{"formula": "cubic W", "sg": "Im-3m, no. 229", "case": "(111) surface, 7.4 Å film", "xc": "LDA", "remark": "doubtful: it includes the strain energy of another functional's geometry", "surface energy [J/m²]": 4.07, "measured": "W (Im-3m): mean surface energy 2.9 J/m² (crystal-vapour)"}
{"formula": "rhombohedral AlBAs2", "sg": "R3m, no. 160", "case": "(11-20) surface, 5.6 Å film", "xc": "PBE", "surface energy [J/m²]": 0.66}
{"formula": "orthorhombic Ga3PSb2", "sg": "Imm2, no. 44", "case": "(010) surface, 6.3 Å film", "xc": "PBE", "surface energy [J/m²]": 0.51}
{"formula": "tetragonal Ta2Si", "sg": "I4/mcm, no. 140", "case": "(101) surface, 9.8 Å film", "xc": "SevenNet-0 (machine-learned potential)", "surface energy [J/m²]": 2.43}
{"formula": "orthorhombic ZrPtSi2", "sg": "Pmn2_1, no. 31", "case": "(100) surface, 6.1 Å film", "xc": "PBEsol", "surface energy [J/m²]": 1.44}
{"formula": "MoPt2-type VPt2", "sg": "Immm", "case": "(001) surface, 4.2 Å film", "xc": "WC", "remark": "doubtful: it includes the strain energy of another functional's geometry", "surface energy [J/m²]": 2.71}
{"formula": "YOCl", "sg": "P4/nmm", "case": "(101) surface, 9.9 Å film", "xc": "PBE", "remark": "doubtful: it includes the strain energy of another functional's geometry", "surface energy [J/m²]": 0.58}
{"formula": "tetragonal LaAgOS", "sg": "P4/nmm, no. 129", "case": "(100) surface, 8.1 Å film", "xc": "MACE-MPA-0 (machine-learned potential)", "surface energy [J/m²]": 0.79}
{"formula": "hexagonal ZrNbN2", "sg": "P-6m2, no. 187", "case": "(11-20) surface, 7.7 Å film", "xc": "PBE", "surface energy [J/m²]": 2.34}
{"formula": "monoclinic TiNbSi4", "sg": "P2_1/m, no. 11", "case": "(010) surface, 3.6 Å film", "xc": "r2SCAN+rVV10", "remark": "doubtful: it includes the strain energy of another functional's geometry", "surface energy [J/m²]": 1.91}
{"formula": "orthorhombic LaAu", "sg": "Cmcm, no. 63", "case": "(010) surface, 22.7 Å film", "xc": "PBEsol", "surface energy [J/m²]": 0.80}
{"formula": "α-MoSi2", "sg": "I4/mmm", "case": "(110) surface, 6.8 Å film", "xc": "PET-MAD-S 1.6 (machine-learned potential)", "surface energy [J/m²]": 2.20}
{"formula": "rhombohedral Sb", "sg": "R-3m", "case": "(11-20) surface, 6.5 Å film", "xc": "PET-MAD-S 1.6 (machine-learned potential)", "surface energy [J/m²]": 0.62}
{"formula": "ilmenite-type MgSnO3", "sg": "R-3, no. 148", "case": "(11-20) surface, 7.9 Å film", "xc": "rigid-ion Morse (force field)", "surface energy [J/m²]": 1.92}
{"formula": "monoclinic Nb6C5", "case": "(110) surface, 9.1 Å film", "xc": "PBEsol", "remark": "doubtful: it includes the strain energy of another functional's geometry", "surface energy [J/m²]": 3.15}
{"formula": "orthorhombic MgGeAs2", "sg": "Pna2_1, no. 33", "case": "(010) surface, 12.6 Å film", "xc": "PET-OMat-S (machine-learned potential)", "surface energy [J/m²]": 0.47}
{"formula": "WSiC2", "sg": "R3m", "case": "(11-20) surface, 4.7 Å film", "xc": "PBE", "surface energy [J/m²]": 1.90}
{"formula": "monoclinic GeSiO4", "sg": "P2_1, no. 4", "case": "(100) surface, 4.4 Å film", "xc": "PET-OMAD-S+D3(BJ) (machine-learned potential)", "surface energy [J/m²]": 0.60}
{"formula": "monoclinic TiIrSi2", "sg": "P2_1/m, no. 11", "case": "(010) surface, 6.0 Å film", "xc": "r2SCAN", "remark": "doubtful: it includes the strain energy of another functional's geometry", "surface energy [J/m²]": 1.46}
{"formula": "monoclinic CdZnO2", "sg": "Cm, no. 8", "case": "(010) surface, 6.8 Å film", "xc": "MACE-MPA-0+D3(BJ) (machine-learned potential)", "surface energy [J/m²]": 0.98}
{"formula": "orthorhombic Ga2AlAs3", "sg": "Imm2, no. 44", "case": "(100) surface, 4.0 Å film", "xc": "LDA", "remark": "doubtful: it includes the strain energy of another functional's geometry", "surface energy [J/m²]": 0.69}
{"formula": "orthorhombic Rb2PdTe2", "sg": "Immm, no. 71", "case": "(100) surface, 4.0 Å film", "xc": "PET-OMat-S (machine-learned potential)", "surface energy [J/m²]": 0.39}
{"formula": "rhombohedral PdIr", "sg": "R-3m, no. 166", "case": "(10-11) surface, 7.1 Å film", "xc": "PBEsol", "surface energy [J/m²]": 2.34}
{"formula": "orthorhombic Na2Au2TeSe", "sg": "Amm2, no. 38", "case": "(010) surface, 9.3 Å film", "xc": "PBEsol", "remark": "doubtful: it includes the strain energy of another functional's geometry", "surface energy [J/m²]": 0.13}